Q: What does LAK on r2SCAN geometries give for an H atom (neighbours In at 1.85 Å (which has 5 O), In at 1.94 Å (6 O); nearest O at 2.44 and 2.57 Å) at interstitial H (charge -1; as H on metal; nearest metals In at 1.9 Å, In at 1.9 Å, Ga at 2.6 Å, In at 3.2 Å and Ga at 3.3 Å) in a-In-Ga-O (cation ratio In:Ga = 2:1) (remark: such values missed their lab check, which had only other elements; a learned potential made the glass; usually not the lowest form at this charge; includes a lasting rearrangement of the glass)?
A: The quadrupole coupling C_Q of ²H is 0.076 MHz and the field-gradient asymmetry η is 0.07.

Task: estimate the LAK on r2SCAN geometries result for an H atom (neighbours In at 1.78 Å (which has 4 O), In at 1.96 Å (5 O); nearest O at 2.29 and 2.45 Å) at interstitial H (charge -1; as H on metal; nearest metals In at 1.8 Å, In at 2.0 Å, Ga at 2.8 Å, Ga at 2.8 Å and In at 3.2 Å) in a-In-Ga-O (cation ratio In:Ga = 1:5) (remark: such values missed their lab check, which had only other elements; a learned potential made the glass; usually not the lowest form at this charge; includes a lasting rearrangement of the glass).
Answer: quadrupole coupling C_Q of ²H 0.061 MHz and field-gradient asymmetry η 0.27

Task: estimate the LAK on r2SCAN geometries result for an H atom (neighbours In at 1.74 Å (which has 4 O); nearest O at 2.33 and 2.60 Å; H at 1.64 Å) at two interstitial H from a split H2 (charge 0; as one H on metal and a hydroxyl; the metals nearest to either H are In at 1.7 Å, In at 2.7 Å, In at 2.8 Å, In at 2.9 Å and In at 3.2 Å) in glassy In2O3 (remark: such values missed their lab check, which had only other elements; a learned potential made the glass; includes a lasting rearrangement of the glass).
Answer: quadrupole coupling C_Q of ²H 0.063 MHz and field-gradient asymmetry η 0.12

Q: What does r²SCAN give for an H atom (neighbours Ga at 1.60 Å (which has 3 O); nearest O at 2.41 and 2.46 Å) at an O vacancy holding one H (charge -1; as H on metal; the missing O was bonded to 3 Ga; nearest metals Ga at 1.5 Å, Ga at 1.5 Å, Ga at 1.8 Å, Ga at 3.3 Å and Ga at 3.5 Å) in a-Ga-Zn-O (cation ratio Ga:Zn = 5:1) (remark: such values missed their lab check, which had only other elements; a learned potential made the glass; metals trap two of the electrons)?
A: The quadrupole coupling C_Q of ²H is 0.072 MHz and the field-gradient asymmetry η is 0.14.

Q: What does LAK on r2SCAN geometries give for an H atom (of a hydroxyl; nearest O at 0.987 and 1.99 Å; its O has Zn at 2.01 Å (which has 4 O), Zn at 2.02 Å (4 O), Zn at 2.03 Å (3 O)) at interstitial H (charge -1; as a hydroxyl; nearest metals Zn at 2.4 Å, Zn at 2.4 Å, Zn at 2.5 Å, Zn at 2.8 Å and In at 2.9 Å) in amorphous In-Ga-Zn oxide (In:Ga:Zn = 1:1:2) (remark: such values missed their lab check, which had only other elements; a learned potential made the glass; it may ionize in a larger cell; metals trap two of the electrons, and in HSE06 such forms are almost never as stable as charge +1; includes a lasting rearrangement of the glass)?
A: The quadrupole coupling C_Q of ²H is 0.232 MHz and the field-gradient asymmetry η is 0.03.

Q: What does LAK on r2SCAN geometries give for an H atom (of a hydroxyl; nearest O at 1.027 and 1.55 Å; its O has In at 2.20 Å (which has 5 O), In at 2.32 Å (6 O), In at 2.41 Å (6 O)) at an O vacancy holding two H (charge +2; as one H on metal and a hydroxyl; the missing O was bonded to 2 In and 2 Zn; nearest metals Zn at 2.2 Å, In at 2.2 Å, Zn at 2.3 Å, In at 2.6 Å and In at 2.9 Å) in amorphous In-Zn oxide (In:Zn = 2:1) (remark: such values missed their lab check, which had only other elements; a learned potential made the glass; includes a lasting rearrangement of the glass)?
A: The quadrupole coupling C_Q of ²H is 0.135 MHz and the field-gradient asymmetry η is 0.11.

Task: estimate the HSE06 on r2SCAN geometries result for an H atom (neighbours In at 1.95 Å (which has 4 O), In at 2.06 Å (5 O); nearest O at 2.77 and 2.89 Å) at an O vacancy holding two H (charge +2; as one H on metal and a hydroxyl; the missing O was bonded to 3 In and 1 Zn; nearest metals In at 2.1 Å, In at 2.3 Å, Zn at 2.3 Å, In at 2.6 Å and Ga at 3.3 Å) in amorphous InGaZnO_x (In/Ga/Zn molar ratio 4/1/1) (remark: such values missed their lab check, which had only other elements; a learned potential made the glass; the sign means little, as η is near 1).
Answer: quadrupole coupling C_Q of ²H 0.027 MHz and field-gradient asymmetry η 0.92

Q: What does LAK on r2SCAN geometries give for an H atom (neighbours Zn at 1.69 Å (which has 3 O), Zn at 1.76 Å (3 O); nearest O at 2.71 and 2.80 Å) at an O vacancy holding two H (charge +2; as one H on metal and a hydroxyl; the missing O was bonded to 2 In and 2 Zn; nearest metals Zn at 1.9 Å, Zn at 1.9 Å, In at 2.6 Å, In at 2.9 Å and Zn at 3.3 Å) in a-In-Zn-O (cation ratio In:Zn = 1:5) (remark: such values missed their lab check, which had only other elements; a learned potential made the glass)?
A: The quadrupole coupling C_Q of ²H is 0.055 MHz and the field-gradient asymmetry η is 0.21.

Task: estimate the HSE06 on r2SCAN geometries result for an H atom (neighbours Ga at 1.63 Å (which has 3 O), Zn at 1.76 Å (4 O); nearest O at 2.52 and 2.69 Å) at interstitial H (charge -1; as H on metal; nearest metals Ga at 1.6 Å, Zn at 1.8 Å, Ga at 3.0 Å, Ga at 3.1 Å and Ga at 3.2 Å) in a-Ga-Zn-O (cation ratio Ga:Zn = 2:1) (remark: such values missed their lab check, which had only other elements; a learned potential made the glass; usually not the lowest form at this charge; includes a lasting rearrangement of the glass).
Answer: quadrupole coupling C_Q of ²H 0.091 MHz and field-gradient asymmetry η 0.06

Q: What does LAK on r2SCAN geometries give for an H atom (of a hydroxyl; nearest O at 0.982 and 1.82 Å; its O has In at 2.14 Å (which has 6 O), In at 2.24 Å (6 O)) at interstitial H (charge -1; as a hydroxyl; nearest metals In at 2.6 Å, In at 2.6 Å, In at 2.7 Å, In at 2.7 Å and In at 3.1 Å) in amorphous In-Ga oxide (In:Ga = 3:1) (remark: such values missed their lab check, which had only other elements; a learned potential made the glass; metals trap two of the electrons, and in HSE06 such forms are almost never as stable as charge +1; includes a lasting rearrangement of the glass)?
A: The quadrupole coupling C_Q of ²H is 0.237 MHz and the field-gradient asymmetry η is 0.07.

Q: What does LAK on r2SCAN geometries give for an H atom (neighbours In at 1.77 Å (which has 4 O); nearest O at 2.64 and 2.75 Å) at an O vacancy holding one H (charge -1; as H on metal; the missing O was bonded to 2 In, 1 Ga and 1 Zn; nearest metals Ga at 1.6 Å, In at 2.1 Å, In at 2.2 Å, Zn at 2.9 Å and Zn at 3.0 Å) in amorphous InGaZnO_x (In/Ga/Zn molar ratio 3/2/1) (remark: such values missed their lab check, which had only other elements; a learned potential made the glass; it may ionize in a larger cell; metals trap two of the electrons, and in HSE06 such forms are almost never as stable as charge +1)?
A: The quadrupole coupling C_Q of ²H is 0.053 MHz and the field-gradient asymmetry η is 0.03.

Task: estimate the LAK on r2SCAN geometries result for an H atom (neighbours In at 1.89 Å (which has 5 O), In at 2.08 Å (4 O); nearest O at 2.67 and 2.73 Å) at an O vacancy holding one H (charge +1; as H on metal; the missing O was bonded to 3 In; nearest metals In at 2.1 Å, In at 2.2 Å, In at 2.6 Å, Ga at 2.7 Å and Ga at 3.2 Å) in amorphous InGaZnO_x (In/Ga/Zn molar ratio 2/1/3) (remark: such values missed their lab check, which had only other elements; a learned potential made the glass).
Answer: quadrupole coupling C_Q of ²H 0.049 MHz and field-gradient asymmetry η 0.23